Computed values

At the r2SCAN ΔSCF on r2SCAN+rVV10 geometries level, an O atom (bonded to Mo) of intact adsorbed MoO2Cl2 on hydroxylated (0001) slab of wurtzite ZnO (bridging OH: 5.6 nm⁻²) (surface concentration Γ = 0.92 nm⁻²) (remark: not checked against measurements; the slab has an unscreened polarization field; partly dissociated, with a bond stretched by over 18%; a bond of the surface opens; less sure, as electrons probably drifted into a level that the hole pulls down) shows an EB(O 1s) − EB(O 1s, O bonded to Mo in MoO2Cl2 gas) of -4.15 eV and an O 1s core-level shift minus its initial-state part, relative to O bonded to Mo in gas-phase MoO2Cl2 of -1.49 eV. According to LAK ΔSCF on r2SCAN geometries, an O atom (bonded to 1 Ti at 1.85 Å and 2 Zr at 2.11 to 2.29 Å; 1.1 Å from the defect's centre; 2.0 Å into the monoclinic ZrO2(010) from the electrode's outer plane) at an O vacancy (2.0 Å into the monoclinic ZrO2(010) from the electrode's outer plane) in a stack of monoclinic ZrO2(010) between TiN(001) electrodes with 5.5 more O per nm² (remark: atoms' shifts narrowly missed their lab check; one small model of the interface; includes a wider rearrangement of the stack; atoms move off their sites; the defect has rebonded away from its first site; the shift's zero is unsure by a few tenths of an eV) has an O 1s XPS chemical shift relative to the average binding energy 3–5.5 Å from the metal electrode in defect-free monoclinic ZrO2(010) of -0.42 eV. According to HSE06 ΔSCF on r2SCAN+rVV10 geometries, an O atom (in a molecule with no bond to the surface; bonded to C; one of 2 alike) of intact adsorbed RuCpEt(CO)2 on SiO2 (amorphous, 4.1 surface OH per nm²) (surface concentration Γ = 0.69 nm⁻²) (remark: not checked against measurements; one small patch, and a learned potential made the glass; the surface is metastable, as it has a lower form) has a core-level O 1s binding-energy shift (relative to O bonded to C in gaseous RuCpEt(CO)2) of -0.58 eV. According to PBEsol ΔSCF on HSE06 geometries, an O atom (bonded to 2 Si at 1.64 Å with an angle of 154°; 2.6 Å from the defect's centre; 3.5 Å into the amorphous Si4O5N2 from the interface) at an O vacancy (charge 0; 4.8 Å into the amorphous Si4O5N2 from the interface) in a stack of Si4O5N2/Si(001) interface (remark: atoms' shifts narrowly missed their lab check; one small model of the interface) has an O 1s core-level shift relative to the same atom in the defect-free structure of -0.27 eV, a contribution of initial-state effects to the oxygen 1s XPS shift compared with the same atom without the defect of -0.04 eV and a final-state contribution to the O 1s core-level shift relative to the same atom without the defect of -0.23 eV. At the r2SCAN ΔSCF level, an O atom (neighbours Zn at 1.98 Å (which has 4 O), Zn at 2.00 Å (4 O), In at 2.17 Å (6 O), In at 2.22 Å (5 O); 2.65 Å from the defect) at interstitial H (charge -1; as H on metal; nearest metals In at 1.8 Å, Ga at 2.2 Å, Ga at 2.7 Å, Zn at 3.1 Å and In at 3.1 Å) in amorphous In-Ga-Zn oxide (In:Ga:Zn = 1:2:1) (remark: not checked against measurements; a learned potential made the glass; usually not the lowest form at this charge; without the cell's charged background, about 0.2 eV higher per unit of positive charge) shows an O 1s XPS binding energy shift vs. the mean over O atoms in the defect-free film of -0.51 eV. At the HSE06 ΔSCF level, an O atom (bonded to 2 Si at 1.61 to 1.68 Å with an angle of 132°; 1.6 Å from the defect's centre; 0.1 Å into the Si from the Si/SiO2 interface at the channel's lower face) at a Si dangling bond (backed by two Si and one O) (charge +1; 0.9 Å into the Si from the Si/SiO2 interface at the channel's lower face) in a stack of HfO2/SiO2/Si(001) stack with La doping in the dielectric (remark: atoms' shifts narrowly missed their lab check; one small model of the interface; includes this model's interface dipole) shows a shift in the oxygen 1s binding energy from its average in the interior of the amorphous SiO2 on the channel's upper face in the structure without the defect of -0.46 eV. At the r2SCAN ΔSCF level, O_N-H_i in sinoite (disilicon dinitride oxide) (charge 0, atom: O with 2 Si at 1.63 Å, part of the defect) (remark: such values missed their lab check) shows an O 1s binding energy shift with respect to the pristine bulk of 0.24 eV, an initial-state component of the oxygen 1s XPS chemical shift, referenced to the defect-free host of 0.16 eV and a final-state contribution to the O 1s core-level shift relative to the perfect crystal of 0.08 eV. According to RPBE ΔSCF on r2SCAN+rVV10 geometries, an O atom (bonded to Mo, and to Mo of the surface) of intact adsorbed MoO2Cl2 on uncovered (110) face of molybdenum (surface concentration Γ = 0.89 nm⁻²) (remark: not checked against measurements; partly dissociated, with a bond stretched by over 18%; at best metastable, as a reacted form is lower) has an O 1s core-electron binding energy shift (ΔCEBE) relative to O bound to Mo in an isolated MoO2Cl2 molecule once the adsorbate-free substrate's work function is added of -3.88 eV. At the r2SCAN ΔSCF on HSE06 geometries level, an O atom (bonded to 1 Al at 1.76 Å, 1 Ga at 1.99 Å and 1 In at 2.26 Å; 2.7 Å from the defect's centre; 0.6 Å into the amorphous In3GaZn2O8 from the interface) at an O vacancy (charge 0; 2.8 Å into the amorphous In3GaZn2O8 from the interface) in a stack of a-Al2O3/a-In3GaZn2O8 stack (remark: atoms' shifts narrowly missed their lab check; one small model of the interface; includes a wider rearrangement of the stack; not converged with the cell's size) shows an O 1s core-level shift relative to the same atom in the defect-free structure of -0.19 eV. According to LAK ΔSCF on r2SCAN geometries, an O atom (of a hydroxyl; neighbours In at 2.12 Å (which has 6 O), In at 2.31 Å (6 O); H at 0.988 Å; 0.99 Å from the defect) at interstitial H (charge -1; as a hydroxyl; nearest metals In at 2.6 Å, In at 2.6 Å, In at 2.8 Å, In at 2.9 Å and In at 3.0 Å) in amorphous In2O3 (remark: a learned potential made the glass; it may ionize in a larger cell; metals trap two of the electrons, and in HSE06 such forms are almost never as stable as charge +1; includes a lasting rearrangement of the glass; without the cell's charged background, about 0.2 eV higher per unit of positive charge) has an O 1s XPS binding energy shift vs. the mean over O atoms in the defect-free film of 1.07 eV. At the RPBE ΔSCF on r2SCAN+rVV10 geometries level, an O atom (bonded to H and O) of intact adsorbed H2O2 on bare Ir(111) (coverage 0.98 per nm²) (remark: not checked against measurements; at best metastable, as a reacted form is lower) shows a ΔEB(O 1s) relative to H2O2(g) (O bound to H and O) after adding Φ of the adsorbate-free surface of -3.88 eV. At the PBEsol ΔSCF on HSE06 geometries level, an added O atom (bonded to 1 H at 0.96 Å and 1 C at 1.40 Å with an angle of 110°; 0.5 Å into the amorphous SiO2 from the interface at the Si face (0001) of 4H-SiC) at a C dangling bond (backed by three C, a C on a Si site of the top layer) with added OH (charge 0; 0.2 Å into the amorphous SiO2 from the interface at the Si face (0001) of 4H-SiC) in a stack of model 4 of SiO2 on polar 4H-SiC surfaces (remark: atoms' shifts narrowly missed their lab check; one small model of the interface) shows an EB − ⟨EB⟩ for O 1s (average taken inside the amorphous SiO2 without the defect) of -0.42 eV, an initial-state O 1s CLS vs. the mean line of the defect-free a-SiO2 interior of 0.03 eV and a final-state relaxation component of the oxygen 1s photoemission shift from the average line inside the amorphous SiO2 before the defect is introduced of -0.45 eV. According to PBEsol ΔSCF on HSE06 geometries, an O atom (bonded to 1 Si at 1.61 Å and 2 La at 2.59 to 2.63 Å; 0.6 Å into the amorphous La2O3 from the interface) in a stack of a-La2O3/a-SiO2 stack (remark: atoms' shifts narrowly missed their lab check; one small model of the interface) has an O 1s core-level shift with respect to the mean binding energy in the a-La2O3 interior of 1.45 eV, an initial-state contribution to the O 1s core-level shift relative to the mean line inside the amorphous La2O3 of 0.52 eV and a total minus initial-state O 1s core-level shift (both relative to the mean line inside the amorphous La2O3) of 0.93 eV. At the RPBE ΔSCF on r2SCAN+rVV10 geometries level, an O atom (bonded to H, and to 3 Cu of the surface) of intact adsorbed OH on uncovered (111) face of copper (surface concentration Γ = 1.14 nm⁻²) (remark: not checked against measurements) shows an O 1s binding energy shift relative to O bonded to 2 H in gas-phase H2O, with the work function of the adsorbate-free surface added of -4.12 eV. According to r2SCAN ΔSCF, V_O-V_Zr in ZrSiO4 (zirconium(IV) silicate) (I4_1/amd, no. 141) (charge -2, atom: O with 2 Si at 1.65 to 1.76 Å and 1 Zr at 2.35 Å, 4.2 Å from the defect) (remark: such values missed their lab check) has an O 1s binding energy shift with respect to the pristine bulk of 1.04 eV, an initial-state component of the oxygen 1s XPS chemical shift, referenced to the defect-free host of 0.76 eV and a final-state contribution to the O 1s core-level shift relative to the perfect crystal of 0.28 eV. At the r2SCAN ΔSCF level, an O atom (neighbours Ga at 1.78 Å (which has 4 O), Ga at 1.89 Å (4 O), Zn at 1.93 Å (4 O); 3.51 Å from the defect) at an O vacancy holding one H (charge -1; as H on metal; the missing O was bonded to 2 In and 1 Zn; nearest metals In at 1.6 Å, In at 1.8 Å, Zn at 2.2 Å, Zn at 2.6 Å and In at 3.4 Å) in amorphous InGaZnO4 of low density (5.24 g/cm³) (remark: not checked against measurements; a learned potential made the glass; metals trap two of the electrons, and in HSE06 such forms are almost never as stable as charge +1; without the cell's charged background, about 0.2 eV higher per unit of positive charge) shows an O 1s XPS binding energy shift vs. the mean over O atoms in the defect-free film of -0.08 eV. At the r2SCAN ΔSCF level, an O atom (of a hydroxyl; neighbours Zn at 1.93 Å (which has 4 O), Zn at 2.01 Å (4 O); H at 0.970 Å; 0.97 Å from the defect) at interstitial H (charge +1; as a hydroxyl; nearest metals Zn at 2.5 Å, Zn at 2.7 Å, Zn at 2.8 Å, Ga at 2.8 Å and Ga at 3.1 Å) in amorphous Ga-Zn oxide (Ga:Zn = 1:2) (remark: a learned potential made the glass; includes a lasting rearrangement of the glass; without the cell's charged background, about 0.2 eV higher per unit of positive charge) shows an O 1s XPS binding energy shift vs. the mean over O atoms in the defect-free film of 0.58 eV. According to HSE06 ΔSCF on r2SCAN geometries, an O atom (of a hydroxyl; neighbours Ga at 2.08 Å (which has 6 O), Ga at 2.09 Å (6 O), In at 2.26 Å (4 O); H at 0.969 Å; 0.97 Å from the defect) at interstitial H (charge -1; as a hydroxyl; nearest metals Ga at 2.3 Å, Ga at 2.5 Å, In at 2.7 Å, Ga at 2.9 Å and In at 3.1 Å) in amorphous In-Ga oxide (In:Ga = 1:2) (remark: a learned potential made the glass; metals trap two of the electrons, and in HSE06 such forms are almost never as stable as charge +1; without the cell's charged background, about 0.2 eV higher per unit of positive charge) has an O 1s XPS binding energy shift vs. the mean over O atoms in the defect-free film of 1.66 eV. According to LAK ΔSCF on r2SCAN geometries, an O atom (neighbours Zn at 1.95 Å (which has 4 O), Zn at 2.02 Å (3 O), In at 2.08 Å (6 O), Zn at 2.09 Å (5 O); 2.64 Å from the defect) at an O vacancy holding two H (charge 0; as two H on metals; the missing O was bonded to 1 Ga and 3 Zn; nearest metals Ga at 1.8 Å, Zn at 2.0 Å, Zn at 2.2 Å, Zn at 2.2 Å and Ga at 3.0 Å) in amorphous In-Ga-Zn oxide (In:Ga:Zn = 1:3:2) (remark: not checked against measurements; a learned potential made the glass) has an O 1s XPS binding energy shift vs. the mean over O atoms in the defect-free film of -0.37 eV. According to r2SCAN ΔSCF on r2SCAN+rVV10 geometries, an O atom (bonded to O and Al of the surface) of adsorbed atomic O on bare α-Al2O3(0001) (coverage 0.73 per nm²) (remark: not checked against measurements; less sure, as electrons probably drifted into a level that the hole pulls down) has an O 1s BE shift from O with 2 bonded H neighbors in H2O vapor of -3.36 eV and a final-state component ΔE_final of the O 1s shift from O bonded to 2 H in H2O gas of -3.79 eV. At the HSE06 ΔSCF level, an O atom (bonded to 2 Si at 1.61 to 1.67 Å with an angle of 137°; 3.3 Å from the defect's centre; 0.4 Å into the amorphous SiO2 from the interface) at a Si dangling bond (backed by three Si, a centre of the Pb family) (charge -1; 0.6 Å into the Si from the interface) in a stack of SiO2 on Si(110) (remark: atoms' shifts narrowly missed their lab check; one small model of the interface) shows an O 1s core-level shift relative to the same atom in the defect-free structure of -0.59 eV. At the HSE06 ΔSCF level, an O atom (bonded to 3 Al at 1.74 to 1.90 Å; 2.6 Å from the defect's centre; 4.7 Å into the amorphous Al2O3 from the interface) at an O vacancy (charge +2; 5.4 Å into the amorphous Al2O3 from the interface) in a stack of β-phase Ga2O3(-201) with an amorphous Al2O3 overlayer (remark: atoms' shifts narrowly missed their lab check; one small model of the interface; the glass has partly ordered; includes a wider rearrangement of the stack; atoms move off their sites) shows an O 1s core-level shift relative to the same atom in the defect-free structure of 0.70 eV. At the HSE06 ΔSCF on r2SCAN geometries level, an Y_Hf center in HfSiO4 (hafnium(IV) silicate) (I4_1/amd, no. 141) (charge -1, atom: O with 1 Si at 1.60 Å, 1 Hf at 2.17 Å and 1 Y at 2.22 Å, 2.2 Å from the defect) (remark: such values missed their lab check) shows an O 1s binding energy shift with respect to the pristine bulk of -0.67 eV. According to HSE06 ΔSCF, an O atom (bonded to 1 Al at 1.74 Å, 1 Ga at 1.85 Å and 1 Zn at 2.01 Å; 4.0 Å from the defect's centre; 1.1 Å into the amorphous InGa3Zn2O8 from the interface) at an O vacancy with added 2 H (charge +4; 1.1 Å into the amorphous Al2O3 from the interface) in a stack of a-Al2O3/a-InGa3Zn2O8 stack (remark: atoms' shifts narrowly missed their lab check; one small model of the interface; includes a wider rearrangement of the stack; atoms move off their sites; the passivant doesn't stay bonded at the defect) has an EB − ⟨EB⟩ for O 1s (average taken inside the amorphous InGa3Zn2O8 without the defect) of 0.73 eV.